TiTaCo2Al4 [P4mm], Hf substituting for Ta, 1 in 4 / HSE06 / substitution energy: -0.3 eV
orthorhombic distrontium silicide, neutral interstitial hydrogen atom, 24 atoms/cell / r2SCAN / largest shift of a host atom: 0.419 Å
wollastonite-type calcium metagermanate, sulfur replacing oxygen (site 8 of 9), 1/18 substitution / PBEsol / substitution energy: 3.0 eV
tetragonal NbV5Ni2 [P-4m2] / SevenNet-0 (machine-learned potential) / bulk modulus: 177 GPa
wurtzite-stannite copper zinc silicon selenide, carbon replacing silicon, 1/4 substitution / r2SCAN+rVV10+SOC (remark: doubtful: it includes the strain energy of another functional's geometry) / substitution energy: 4.0 eV
hexagonal NbAu2 [P6/mmm], gallium replacing niobium, 1/9 substitution / N12 (remark: doubtful) / substitution energy: 0.8 eV
Zn7Ga3 [P-1], neutral Zn-on-Ga antisite (10-fold site), 30-atom cell / N12 / density of states within about 0.4 eV of the Fermi level: 0.271 states/eV per atom
(001) monoclinic VMo2 surface [C2/m], 13.1-Å-thick slab / r2SCAN+rVV10 / density of states within about 0.2 eV of the Fermi level: 0.664 states/eV per atom
orthorhombic GeSi5 [Amm2], tin replacing germanium, 1/12 substitution / PBEsol / substitution energy: 0.5 eV
monoclinic V6Cr5Al [C2/m] / HSE06 / density of states within about 0.4 eV of the Fermi level: 0.624 states/eV per atom
(11-20) trigonal CsMnInCl6 surface [P312], 9.8-Å-thick slab / PBEsol / electron affinity: 4.1 eV
B2 MnPd, silver replacing manganese, doped with 25% silver / r2SCAN+SOC (remark: not the ground state) / density of states within about 0.4 eV of the Fermi level: 0.349 states/eV per atom / net spin moment of the cell: 14.21 μB / largest spin moment on one atom: 4.230 μB / largest orbital moment on one atom, in size: 0.020 μB
orthorhombic La2Au4GaSi3 [C222], aluminum replacing silicon (4-fold site), 1/9 substitution / HSE12s / density of states within about 0.4 eV of the Fermi level: 0.278 states/eV per atom
SrCuGaSi2 [I-4m2] / r2SCAN / lattice constant a: 4.288 Å / lattice constant c: 10.02 Å / density: 4.992 g/cm³ / mean distance to the nearest neighbour: 2.615 Å / shortest distance between two atoms: 2.397 Å
(100) monoclinic TiGeO4 surface [C2/m], 14.0-Å-thick slab / HSE06 / surface energy: 1.2 J/m2
monoclinic Mg5Rh6Sn [C2/m], neutral interstitial carbon atom, 36 atoms/cell / GAM / density of states within about 0.4 eV of the Fermi level: 0.364 states/eV per atom
(101) tetragonal Nb2Ru3Al surface [P4/mmm], 11.7-Å-thick slab / r2SCAN / mean distance to the nearest neighbour: 2.567 Å / distance between the film's outermost nuclei: 10.80 Å / shortest distance between two atoms: 2.420 Å
cubic Ca6Sn2NF [Fm-3m], neutral native calcium interstitial, 30 atoms/cell / PBEsol (remark: doubtful: the moment doesn't fit the electron count, so bands are partly filled on this k-mesh) / calculated gap between filled and empty levels: 0.000 eV
La4Ni3O8 [I4/mmm], W substituting for Ni (site 1 of 2), 1 in 6 / M06-SX / net spin moment of the cell: 7.996 μB
cubic CuZnBi [F-43m] / LDA / density of states within about 0.4 eV of the Fermi level: 0.338 states/eV per atom
(100) monoclinic IrAsTe surface [P21/c], 12.4-Å-thick slab / SCAN+rVV10 / electron affinity: 4.4 eV
tetragonal AgCuIn2Te4 [I-42m] / PBEsol / elastic constant C44: 23.75 GPa / highest zone-centre vibration of the computed cell: 175.9 cm⁻¹ / Poisson's ratio (Hill average): 0.340 / longitudinal speed of sound in a polycrystal: 3.412 km/s / transverse speed of sound in a polycrystal: 1.678 km/s / elastic Debye temperature: 178.1 K
tetragonal VRh4Pt4 [I4/mmm] / PET-OMat-S (machine-learned potential) / elastic constant C44: 153.8 GPa / Poisson's ratio (Hill average): 0.287 / longitudinal speed of sound in a polycrystal: 5.094 km/s / transverse speed of sound in a polycrystal: 2.786 km/s / elastic Debye temperature: 378.7 K
Mo2GaC MAX phase, antimony replacing molybdenum, 1/16 substitution / PBEsol / density of states within about 0.4 eV of the Fermi level: 0.596 states/eV per atom